Calculated properties

| compound | symmetry | system | functional | remark | result |
|---|---|---|---|---|---|
| pseudomorphic Si0.5Ge0.5 on Si(001) | - | Ge atom (bonded to 2 Si at 2.38 to 2.40 Å and 2 Ge at 2.42 to 2.45 Å; 3.8 Å from the defect's centre; 2.1 Å into the Si0.5Ge0.5 from the interface) at a Ge vacancy (charge -1; spin moment 1 μB; 4.9 Å into the Si0.5Ge0.5 from the interface) in a stack | PBEsol ΔSCF on HSE06 geometries | atoms' shifts narrowly missed their lab check; one small model of the interface; the mean of any spin-split line | ΔE_B(Ge 2p) relative to the same atom in the defect-free system -0.26 eV |
| SiO2/Si0.25Ge0.75(001) stack (unstrained substrate) | - | Ge atom (bonded to 2 Si at 2.45 to 2.46 Å and 1 Ge at 2.54 Å; 0.0 Å from the defect's centre; 0.7 Å into the Si0.25Ge0.75 from the interface) at a Ge dangling bond (backed by two Si and one Ge) (charge -1; 0.7 Å into the Si0.25Ge0.75 from the interface) in a stack | HSE06 ΔSCF | atoms' shifts narrowly missed their lab check; one small model of the interface; the alloy is an ordered stand-in | ΔE_B(Ge 2p) relative to the same atom in the defect-free system -1.42 eV |
| GeO2/Ge(001) | - | Ge atom (bonded to 4 Ge at 2.43 to 2.48 Å; 3.3 Å from the defect's centre; 5.0 Å into the Ge from the interface) at interstitial H (charge +1; 7.3 Å into the Ge from the interface) in a stack | PBEsol ΔSCF on HSE06 geometries | atoms' shifts narrowly missed their lab check; one small model of the interface | Ge 2p CLS vs. the average BE inside defect-free Ge 0.29 eV; initial-state term of the Ge 2p XPS chemical shift, measured from the mean peak position within the Ge layer of the defect-free model 0.30 eV; Ge 2p final-state shift, referenced to the mean peak position in the interior of the pristine Ge -0.01 eV |
| cubic O3Y2 | - | Zr(Y)-Ge(Y), charge -2, on the Y site with 6 O at 2.25 to 2.33 Å and the Y site with 6 O at 2.28 Å, atom: Ge with 2 O at 1.99 to 2.04 Å, part of the defect | HSE06 ΔSCF on r²SCAN geometries | such values missed their lab check | Ge 2p core-level shift with respect to Ge_Y in the +1 charge state -4.00 eV |
| diamond-cubic Ge | No. 227 | S(Ge)-S(Ge), at the measured lattice, charge +2, atom: Ge with 1 S at 2.39 Å and 3 Ge at 2.43 to 2.47 Å, 2.4 Å from the defect | PBEsol ΔSCF on r²SCAN geometries | such values missed their lab check; one k-point can split like atoms by about 0.3 eV; less sure, as charge may have moved towards the hole | change in germanium 2p binding energy from its perfect-crystal value 0.80 eV |
| Al2O3/Ge(001) | - | Ge atom (bonded to 1 N at 1.92 Å and 3 Ge at 2.43 to 2.54 Å; bonded to the added N; 1.9 Å into the Ge from the interface) at a Ge dangling bond (backed by three Ge) with N in place of the Ge (charge 0; 1.1 Å into the Ge from the interface) in a stack | r²SCAN ΔSCF on HSE06 geometries | atoms' shifts narrowly missed their lab check; one small model of the interface | Ge 2p CLS vs. the average BE inside defect-free Ge 0.17 eV |
| monoclinic ZrO2 | P21/c | Ge on Zr's site next to N on O's site, charge +1, on the O site with 3 Zr at 2.05 to 2.16 Å, atom: Ge with 4 O at 1.79 to 1.98 Å and 1 N at 1.88 Å, part of the defect | r²SCAN ΔSCF | such values missed their lab check | Ge 2p core-level shift with respect to Ge_Zr in the 0 charge state -0.06 eV; initial-state term of ΔE_B(Ge 2p) (reference: Ge on the Zr site, defect charge 0) 0.02 eV; final-state relaxation contribution to the Ge 2p BE shift (reference: Ge on the Zr sublattice at charge 0) -0.08 eV |